Relaxed structures from a DFT study of As on Ga's site near the interface of Al2O3 on cation-terminated In0.5Ga0.5As(001)

They can include metastable forms and reference structures, such as a clean host or a free molecule. Learned potentials proposed many of the starting structures, and made any amorphous part.

A periodic cell (Al116As97Ga55H4In56O196, charge -2), relaxed in HSE06:
524
Lattice="11.849 11.7451 0 -11.849 11.7451 0 0.4268 0.5867 31.418" pbc="T T T"
In -5.346 5.643 0.013
In -5.338 17.365 0.04
Ga -2.777 3.127 0.068
O -3.989 10.576 0.125
O 7.843 10.572 0.128
In -11.355 11.839 0.081
In 0.482 11.866 0.069
Ga -2.761 14.882 0.097
Ga 2.664 3.291 0.235
Ga 2.664 15.065 0.24
In -0.439 6.612 0.268
In -0.414 18.337 0.276
In -5.709 11.793 0.467
In 6.131 11.797 0.467
Ga -8.922 9.156 0.841
Ga 2.905 9.171 0.847
Ga -2.887 9.264 0.839
Ga 8.953 9.256 0.827
As 4.398 4.717 1.523
As 4.403 16.481 1.524
As -1.586 4.696 1.642
As -4.191 13.537 1.664
As 7.656 13.538 1.657
As -1.581 16.449 1.667
As -4.308 7.443 1.755
As 1.551 7.455 1.816
As -10.15 13.393 1.832
As 1.699 13.407 1.828
As -4.31 19.185 1.76
As 1.562 19.201 1.824
As -1.294 10.759 1.877
As 10.546 10.751 1.868
As -7.409 10.609 2.014
As 4.434 10.611 2.017
In 0.056 3.202 3.108
In 0.06 14.95 3.123
In -5.908 14.993 3.087
In 5.943 14.998 3.079
Ga -2.941 6.05 3.249
Ga 3.117 6.066 3.189
Ga -2.814 12.089 3.234
Ga 9.035 12.088 3.226
Ga 3.118 17.816 3.201
In -5.833 8.944 3.289
In 6.013 8.945 3.286
In 0.094 9.098 3.31
Ga -2.944 17.805 3.264
In 0.089 20.844 3.305
Ga -8.828 12.07 3.409
Ga 3.021 12.076 3.406
As 1.708 4.602 4.622
As -4.196 10.514 4.631
As 7.658 10.508 4.626
As 1.707 16.354 4.636
As -1.512 1.815 4.707
As -4.302 4.598 4.694
As -1.521 7.546 4.674
As -7.489 7.574 4.739
As 4.362 7.565 4.731
As -7.365 13.522 4.722
As 4.49 13.525 4.719
As -1.516 13.565 4.716
As -4.307 16.346 4.7
As -1.522 19.301 4.683
As -10.152 10.514 4.793
As 1.706 10.513 4.794
In 0.131 6.094 6.114
Ga -2.863 9.044 6.136
In -5.798 11.965 6.14
In 6.066 11.963 6.133
In 0.119 17.845 6.126
In 0.06 0.284 6.165
Ga -2.894 3.195 6.197
Ga 3.057 3.192 6.171
In -5.846 6.107 6.167
In 6.002 6.109 6.178
Ga 3.058 9.045 6.242
Ga 8.983 9.049 6.153
Ga -8.806 9.053 6.246
In 0.064 12.03 6.158
Ga -2.905 14.944 6.206
Ga 3.064 14.936 6.171
As 1.69 1.719 7.631
As 4.416 4.643 7.646
As -1.476 4.653 7.613
As -4.247 7.602 7.607
As 7.612 7.588 7.625
As -7.408 10.533 7.644
As -1.501 10.507 7.603
As 4.472 10.514 7.636
As 10.341 10.518 7.621
As 7.63 13.425 7.646
As 1.701 13.454 7.625
As -1.494 16.405 7.626
As 4.422 16.389 7.642
As 1.689 7.547 7.651
As -4.242 13.433 7.651
As 1.67 19.307 7.656
In 0.09 3.167 9.121
Ga -2.839 6.144 9.052
Ga 3.07 6.094 9.132
In -5.844 9.041 9.119
In 0.096 9.048 9.089
In 6.037 9.041 9.141
Ga -2.869 11.942 9.094
Ga -8.804 11.986 9.113
Ga 3.081 11.975 9.086
Ga 8.997 11.963 9.134
In -5.838 14.918 9.119
In 0.088 14.909 9.097
In 6.032 14.912 9.096
Ga 3.059 17.843 9.108
Ga -2.854 17.872 9.105
In 0.062 20.787 9.114
As -4.194 4.676 10.501
As 1.727 10.485 10.543
As -1.481 13.386 10.539
As 1.678 4.649 10.584
As 4.47 7.526 10.595
As -1.496 7.585 10.556
As -10.197 10.52 10.565
As -4.245 10.498 10.581
As 7.652 10.482 10.606
As -7.436 13.45 10.577
As 4.456 13.424 10.551
As 10.379 13.417 10.601
As -4.223 16.4 10.559
As 1.682 16.389 10.553
As -1.498 19.308 10.606
As 4.424 19.292 10.577
Ga -2.832 3.231 11.984
Ga 3.032 3.163 12.046
In -5.753 6.117 12.032
Ga -2.886 9.01 12.04
Ga 3.096 9.012 12.021
In 0.121 11.925 12.028
In 6.075 11.992 12.05
Ga -2.85 14.88 11.969
Ga 3.07 14.908 11.968
Ga 2.989 20.741 11.999
In 6.101 6.12 12.135
In 0.115 6.153 12.057
Ga 8.988 9.002 12.123
In 11.931 11.93 12.148
In -5.826 11.992 12.051
In 0.113 17.836 12.081
As -7.489 10.474 13.389
As 1.723 13.443 13.426
As 7.648 13.566 13.446
As 4.498 16.331 13.405
As 1.66 1.748 13.545
As 4.434 4.614 13.49
As -1.471 4.666 13.497
As 1.7 7.615 13.543
As 4.544 10.401 13.45
As -1.506 10.456 13.481
As -4.232 13.505 13.481
As -1.445 16.248 13.456
As -4.208 7.569 13.58
As 10.336 10.432 13.619
As 1.646 19.344 13.566
As -4.111 19.238 13.661
Ga 3.144 11.929 14.745
Ga 3.151 17.814 14.817
Ga 3.108 6.113 14.948
In -5.904 9.099 14.915
Ga -8.857 11.878 14.883
Ga -2.853 11.993 14.878
Ga 9.026 12.139 14.909
In -0.001 8.977 15.045
In 0.138 14.844 15.003
In -5.919 14.853 15.022
In 6.006 14.91 15.011
In 0.105 3.274 15.068
Ga -2.817 6.048 15.052
In 6.18 9.079 15.1
Ga -2.678 17.618 15.085
In -0.107 20.549 15.227
As 1.638 10.673 16.221
As -4.398 10.733 16.288
As 4.581 13.134 16.327
As 1.985 16.228 16.272
As 4.547 7.494 16.413
As 7.532 10.939 16.42
As -7.352 13.125 16.369
As 4.449 19.249 16.364
As 1.538 22.289 16.356
As 1.824 4.665 16.476
As -1.458 13.308 16.462
As 10.417 13.458 16.476
As -4.221 16.192 16.5
As 7.645 16.304 16.527
As -1.423 7.415 16.648
As -1.566 18.958 16.792
Ga 2.944 9.008 17.41
Ga -3.049 9.095 17.448
As 9.408 10.046 17.602
Ga 3.168 14.558 17.62
Ga 2.857 20.641 17.602
Ga -8.818 14.536 17.666
In -5.439 6.486 17.773
In 0.482 17.616 17.804
In -5.289 18.158 17.821
In 0.452 12.256 17.987
Ga -2.974 14.554 17.975
Ga 8.891 14.614 18.016
In 12.055 12.088 18.06
O 1.555 7.977 18.163
O 1.42 19.54 18.227
In 0.553 6.149 18.261
In -5.719 12.109 18.315
O -4.418 8.172 18.392
O 7.118 8.214 18.367
In 6.104 12.18 18.374
O 1.56 2.038 18.587
O 1.631 13.915 18.555
O -3.973 13.238 18.935
O 4.381 15.087 18.942
H -2.21 3.774 19.04
O -8.421 9.787 19.021
O 7.868 13.309 18.969
O -7.548 15.049 18.96
H -2.159 15.422 18.979
O 2.833 10.012 19.083
O -2.96 10.15 19.054
O 8.596 10.278 19.303
O 3.393 6.018 19.525
O 3.456 17.801 19.485
Al 1.403 8.965 19.59
O -7.455 12.441 19.636
O 4.285 12.501 19.603
O 0.747 4.611 19.748
Al 7.114 9.266 19.692
O 5.697 10.349 19.713
O 0.712 16.47 19.681
Al 0.83 20.076 19.749
Al 4.587 4.817 19.774
Al -4.466 9.318 19.762
O -5.832 10.418 19.788
Al 4.632 16.602 19.769
O -5.746 17.501 19.81
O 6.13 17.579 19.774
O -0.267 9.368 19.873
O -0.154 11.808 19.92
O -0.624 21.018 19.895
Al 1.17 14.792 20.014
Al 1.164 2.927 20.052
Al -1.582 10.654 20.111
Al 4.016 10.835 20.141
O 11.688 11.702 20.089
Al 10.132 10.728 20.209
Al -7.624 10.757 20.162
O -0.018 6.968 20.468
Al -7.459 13.985 20.583
Al 4.381 14.031 20.581
Al -3.795 13.249 20.748
O -0.061 18.849 20.711
O -0.359 2.506 20.835
Al 8.039 13.259 20.784
O -0.333 14.306 20.811
O -5.539 13.974 20.909
O 6.285 13.967 20.917
Al 3.152 18.628 20.936
O 2.21 20.087 20.881
Al 3.127 6.808 21.003
O 2.313 8.325 20.964
O 2.605 2.924 21.095
O -2.221 12.258 21.104
O 2.609 14.748 21.051
Al 0.49 5.509 21.224
O -4.577 8.207 21.184
O 7.162 8.241 21.215
O 9.598 12.321 21.165
Al 0.488 17.308 21.203
Al -5.602 6.735 21.326
Al 6.212 6.707 21.333
Al -0.791 8.348 21.332
O -2.225 9.542 21.375
O -7.088 15.768 21.382
O 4.783 15.801 21.367
O -3.24 14.874 21.486
O 8.58 14.887 21.522
Al -0.989 20.214 21.517
O 9.509 9.737 21.607
Al -0.377 12.626 21.588
Al 11.455 12.61 21.681
O -8.578 10.626 21.799
O 3.187 10.657 21.801
Al -1.529 3.292 21.941
O 7.365 11.966 21.948
Al -1.517 15.072 21.924
Al -5.117 15.463 21.895
Al 6.733 15.462 21.912
O 2.164 17.449 21.925
O 4.596 18.737 21.946
O 2.144 5.662 21.993
O 4.576 6.931 21.996
O -4.433 11.996 21.963
O -0.859 4.919 22.222
O -7.503 12.971 22.201
O 4.313 12.985 22.178
O -0.878 16.715 22.191
Al 3.098 4.082 22.428
O -10.566 12.67 22.426
O 1.277 12.724 22.379
Al 3.091 15.888 22.396
O -4.891 17.208 22.364
O 6.955 17.214 22.354
Al 2.157 21.041 22.387
O -1.905 7.411 22.476
Al -3.302 8.569 22.487
O 0.372 9.057 22.536
Al 2.185 9.266 22.47
O -2.065 19.209 22.533
O 0.326 20.888 22.548
Al 8.366 8.636 22.563
Al -5.817 12.884 22.607
Al 5.999 12.871 22.606
Al -2.813 11.536 22.801
Al 8.997 11.468 22.816
Al -8.931 12.107 22.822
Al 2.887 12.144 22.818
O -0.93 11.472 23.003
O 10.877 11.504 23.115
O -0.805 2.351 23.264
O -0.808 14.131 23.253
O -5.27 14.483 23.358
O 6.536 14.474 23.363
Al -1.526 6.036 23.476
Al -1.561 17.813 23.464
O 1.642 3.756 23.623
O 2.904 8.116 23.641
O -3.238 9.988 23.649
O 1.631 15.547 23.582
O 2.88 19.871 23.563
O 4.175 4.772 23.698
O 4.175 16.553 23.667
Al 3.84 18.357 23.747
Al 1.086 2.072 23.805
Al 3.819 6.571 23.792
O -4.205 7.72 23.834
O 8.471 10.011 23.772
Al -0.012 10.244 23.805
Al 1.057 13.861 23.771
O 7.544 7.719 23.903
Al 0.009 22.045 23.863
Al -4.526 6.016 24.028
O -2.95 12.936 23.966
O 8.858 12.924 23.957
Al -4.536 17.743 24.041
O 1.816 10.348 24.071
O 1.838 22.115 24.058
O -2.862 5.205 24.245
O -2.868 16.953 24.245
O -0.069 6.365 24.446
O -5.632 12.25 24.388
O 6.173 12.241 24.389
O -9.014 13.043 24.371
O 2.812 13.062 24.36
O -0.093 18.149 24.419
Al 7.358 13.54 24.586
Al -4.462 13.554 24.587
Al 1.209 5.11 24.733
Al 1.204 16.903 24.701
O 5.295 18.6 24.709
O 5.246 6.807 24.79
Al 10.335 13.425 24.889
Al -1.501 13.478 24.908
Al 2.428 20.732 25.039
Al -3.632 8.976 25.081
Al 2.414 8.993 25.096
O 0.268 1.479 25.246
Al 8.154 8.956 25.163
O -0.794 9.584 25.233
O 0.272 13.255 25.23
Al 5.055 16.457 25.213
O 6.818 16.575 25.233
O 2.649 17.732 25.225
O 2.648 5.942 25.268
Al -6.8 16.473 25.253
O -5.028 16.568 25.259
O -0.807 21.334 25.252
O -5.456 9.589 25.389
O 6.338 9.573 25.465
O -2.344 7.6 25.555
O -2.372 19.344 25.577
Al -3.297 4.16 25.71
Al -0.427 7.784 25.698
Al -3.293 15.921 25.723
Al -0.436 19.551 25.697
O -1.602 3.366 25.8
O -1.588 15.146 25.796
Al -6.421 8.198 25.865
Al 5.394 8.169 25.928
Al -5.728 11.27 25.859
Al 6.09 11.268 25.868
Al -8.121 13.246 25.886
Al 3.713 13.256 25.875
O 4.627 14.831 25.95
O -7.212 14.825 25.974
O -3.981 14.292 26.058
O 7.836 14.29 26.051
O 1.259 8.326 26.215
O 3.729 8.788 26.229
O 1.273 20.087 26.176
O 3.752 20.531 26.166
O 1.045 4.319 26.322
O -2.057 12.283 26.292
O 9.764 12.265 26.295
O 1.052 16.102 26.286
O -7.227 11.853 26.553
O 4.598 11.868 26.56
O -3.221 9.738 26.677
O 8.607 9.718 26.738
Al -1.527 10.537 26.686
Al 10.295 10.529 26.706
Al 0.77 1.072 26.844
Al 0.765 12.832 26.83
O 4.542 5.389 26.939
O 4.544 17.155 26.88
Al 2.632 5.123 27.026
Al -2.457 6.675 27.045
Al 2.639 16.897 26.984
O -0.688 18.349 27.049
Al -0.418 3.672 27.095
O -0.695 6.583 27.051
O -5.258 7.513 27.067
O 6.587 7.491 27.11
O 0.281 11.212 27.055
O -9.425 13.25 27.128
O 2.416 13.276 27.12
Al -0.394 15.446 27.084
Al -2.452 18.425 27.07
O 0.264 22.949 27.066
O -3.127 5.077 27.248
O -4.862 12.082 27.222
O 6.964 12.081 27.229
O -3.111 16.82 27.266
Al -3.355 13.061 27.373
Al 8.474 13.067 27.375
Al 2.614 8.118 27.598
Al 2.63 19.879 27.551
Al -6.982 15.438 27.736
Al 4.858 15.463 27.71
O -0.274 2.079 27.886
O -0.267 13.851 27.869
O 1.936 6.474 27.991
Al -4.189 8.875 28.011
O 1.949 18.242 27.956
Al 5.611 6.349 28.146
Al 7.658 8.847 28.07
Al 5.61 18.121 28.103
O 3.113 3.828 28.218
O -0.996 9.488 28.206
O 3.111 15.607 28.187
O -0.993 21.208 28.21
Al 0.274 6.216 28.442
O 4.183 7.593 28.408
O -5.754 9.739 28.443
Al -6.406 12.149 28.354
Al 5.431 12.187 28.359
Al 0.297 17.985 28.433
O 4.191 19.356 28.372
O -2.968 7.497 28.452
O 6.115 9.71 28.514
O -6.918 13.871 28.476
O 4.92 13.903 28.468
O -3.046 14.447 28.532
O 8.733 14.452 28.523
O -5.569 16.38 28.483
O 6.257 16.411 28.46
O -2.961 19.218 28.496
Al 0.394 10.448 28.607
Al 0.4 22.165 28.601
O -0.089 4.507 28.692
O 1.986 9.564 28.681
Al 3.093 13.752 28.749
Al -3.829 15.991 28.726
Al 7.991 16.003 28.709
O -0.064 16.275 28.678
O 1.999 21.299 28.659
O -2.591 12.097 28.845
Al -8.747 13.721 28.76
O 9.248 12.097 28.851
O -8.106 11.925 29.148
O 3.736 11.949 29.149
Al 10.63 13.113 29.245
Al -1.246 13.173 29.226
Al -1.835 8.5 29.441
Al -6.63 8.592 29.409
Al 5.208 8.571 29.45
O -3.378 9.539 29.491
O 8.496 9.531 29.526
Al -1.82 20.234 29.464
O -5.667 7.132 29.742
O -0.392 7.205 29.672
Al -8.794 10.492 29.748
O -0.063 11.799 29.715
O -0.362 18.954 29.68
O -0.056 23.498 29.73
O 6.168 7.105 29.781
Al 3.053 10.511 29.753
Al -3.765 11.186 29.777
Al 8.064 11.178 29.776
O -5.316 12.06 29.84
O 6.523 12.075 29.84
O 1.729 2.126 29.916
O 1.735 13.91 29.913
Al 0.643 3.53 30.015
Al 0.65 15.307 30.017
O -3.549 4.766 30.436
O -3.534 16.5 30.452
O -0.959 2.671 30.554
O -7.648 9.392 30.569
O 4.182 9.4 30.582
O -0.949 14.45 30.558
H -7.712 14.973 30.686
H 4.129 15.012 30.676
O 1.495 4.627 31.074
O 1.494 16.409 31.079
O -1.404 8.799 31.174
O -9.686 10.773 31.234
O 2.157 10.802 31.237
O -1.391 20.524 31.196
